{"formula": "gaseous SiMe2(OiPr)⁺", "case": "singlet, cation of: isopropoxodimethylsilicon", "xc": "ωB97X-D3(BJ)", "E_ZPE [eV]": 4.721}
{"formula": "gaseous GaClBr2⁻", "case": "doublet, anion of: dibromochlorogallium", "xc": "ωB97X-D3(BJ)", "E_ZPE [eV]": 0.069}
{"formula": "gaseous GeMe3(NHtBu)⁺", "case": "doublet, cation of: (tert-butylamino)trimethylgermane", "xc": "ωB97X-D3(BJ)", "E_ZPE [eV]": 6.789}
{"formula": "gaseous MoMe⁻", "case": "quintet, anion of: methylmolybdenum", "xc": "ωB97X-D3(BJ)", "E_ZPE [eV]": 0.901, "ω_min (harmonic) [cm-1]": 472, "maximum harmonic vibrational wavenumber [cm-1]": 3037}
{"formula": "gaseous As(NH2)", "case": "name: amidoarsenic", "xc": "ωB97X-D3(BJ)", "remark": "a ground state's spin is unsure", "E_ZPE [eV]": 0.669}
{"formula": "gaseous GeMe2Br2⁻", "case": "doublet, anion of: dibromodimethylgermane", "xc": "ωB97X-D3(BJ)", "E_ZPE [eV]": 2.020}
{"formula": "gaseous Zn(OiPr)⁺", "case": "singlet, cation of: isopropoxozinc", "xc": "ωB97X-D3(BJ)", "remark": "the ion is at best metastable", "E_ZPE [eV]": 2.643}
{"formula": "gaseous MoMe(CO)3⁻", "case": "singlet, anion of: tricarbonyl(methyl)molybdenum", "xc": "ωB97X-D3(BJ)", "E_ZPE [eV]": 1.589}
{"formula": "gaseous XeF4⁻", "case": "doublet, anion of: xenon tetrafluoride", "xc": "ωB97X-D3(BJ)", "E_ZPE [eV]": 0.139, "ω_min (harmonic) [cm-1]": 22, "maximum harmonic vibrational wavenumber [cm-1]": 535}
{"formula": "gaseous SnF3", "case": "name: tin trifluoride", "xc": "ωB97X-D3(BJ)", "E_ZPE [eV]": 0.148}
{"formula": "gaseous Rh(CO)3⁻", "case": "singlet, anion of: tricarbonylrhodium", "xc": "ωB97X-D3(BJ)", "E_ZPE [eV]": 0.608, "ω_min (harmonic) [cm-1]": 23, "maximum harmonic vibrational wavenumber [cm-1]": 2058}
{"formula": "gaseous TiCl3I⁺", "case": "doublet, cation of: trichloroiodotitanium", "xc": "ωB97X-D3(BJ)", "E_ZPE [eV]": 0.141, "ω_min (harmonic) [cm-1]": 50, "maximum harmonic vibrational wavenumber [cm-1]": 579}
{"formula": "gaseous ZnEtPh", "case": "name: ethyl(phenyl)zinc", "xc": "ωB97X-D3(BJ)", "E_ZPE [eV]": 4.244}
{"formula": "gaseous ZnCl2(PMe3)", "case": "name: dichloro(trimethylphosphine)zinc", "xc": "ωB97X-D3(BJ)", "E_ZPE [eV]": 3.200}
{"formula": "gaseous WH6⁻", "case": "doublet, anion of: tungsten hexahydride", "xc": "ωB97X-D3(BJ)", "E_ZPE [eV]": 1.016, "ω_min (harmonic) [cm-1]": 258, "maximum harmonic vibrational wavenumber [cm-1]": 1960}
{"formula": "gaseous TaMeCl4", "case": "name: tetrachloro(methyl)tantalum", "xc": "ωB97X-D3(BJ)", "E_ZPE [eV]": 1.121}
{"formula": "gaseous PtBr2(CO)2⁺", "case": "doublet, cation of: dibromodicarbonylplatinum", "xc": "ωB97X-D3(BJ)", "E_ZPE [eV]": 0.518, "ω_min (harmonic) [cm-1]": 65, "maximum harmonic vibrational wavenumber [cm-1]": 2326}
{"formula": "gaseous Ta(NtBu)(OH)3⁺", "case": "doublet, cation of: (tert-butylimido)trihydroxotantalum", "xc": "ωB97X-D3(BJ)", "E_ZPE [eV]": 4.464}
{"formula": "gaseous Re(OH)⁻", "case": "sextet, anion of: hydroxorhenium", "xc": "ωB97X-D3(BJ)", "E_ZPE [eV]": 0.302}
{"formula": "gaseous HfEt(NMe2)3⁺", "case": "doublet, rearranged, cation of: tris(dimethylamido)(ethyl)hafnium", "xc": "ωB97X-D3(BJ)", "E_ZPE [eV]": 8.403}
{"formula": "gaseous Ru(CO)4(NCMe)⁺", "case": "doublet, cation of: (acetonitrile)tetracarbonylruthenium", "xc": "ωB97X-D3(BJ)", "E_ZPE [eV]": 2.208}
{"formula": "gaseous NFBr⁻", "case": "triplet, in loosely held pieces, anion of: bromofluoronitrogen", "xc": "ωB97X-D3(BJ)", "E_ZPE [eV]": 0.081}
{"formula": "gaseous CrBr4", "case": "name: chromium tetrabromide", "xc": "ωB97X-D3(BJ)", "E_ZPE [eV]": 0.115, "ω_min (harmonic) [cm-1]": 73, "maximum harmonic vibrational wavenumber [cm-1]": 400}
{"formula": "gaseous IrMe(CO)3⁻", "case": "doublet, anion of: tricarbonyl(methyl)iridium", "xc": "ωB97X-D3(BJ)", "E_ZPE [eV]": 1.643}
{"formula": "gaseous RhH(PF3)2⁺", "case": "doublet, cation of: hydridobis(trifluorophosphine)rhodium", "xc": "ωB97X-D3(BJ)", "E_ZPE [eV]": 0.799}
{"formula": "gaseous Hhfac⁻", "case": "doublet, anion of: hexafluoroacetylacetone (enol)", "xc": "ωB97X-D3(BJ)", "E_ZPE [eV]": 2.033}
{"formula": "gaseous La(SMe)3⁻", "case": "doublet, anion of: tris(methanethiolato)lanthanum", "xc": "ωB97X-D3(BJ)", "E_ZPE [eV]": 3.158}
{"formula": "gaseous MoO2Et⁺", "case": "singlet, cation of: ethyldioxomolybdenum", "xc": "ωB97X-D3(BJ)", "E_ZPE [eV]": 1.924}
{"formula": "gaseous TeOCl2⁺", "case": "doublet, cation of: dichlorooxotellurium", "xc": "ωB97X-D3(BJ)", "E_ZPE [eV]": 0.126}
{"formula": "gaseous SbH2(tBu)⁻", "case": "doublet, anion of: (tert-butyl)dihydridoantimony", "xc": "ωB97X-D3(BJ)", "remark": "the ion is at best metastable", "E_ZPE [eV]": 3.558}
{"formula": "gaseous HfF2Cl", "case": "name: chlorodifluorohafnium", "xc": "ωB97X-D3(BJ)", "E_ZPE [eV]": 0.123}
{"formula": "gaseous SeCl⁻", "case": "singlet, anion of: selenium monochloride", "xc": "ωB97X-D3(BJ)", "E_ZPE [eV]": 0.023, "vibrational frequency (harmonic) [cm-1]": 372}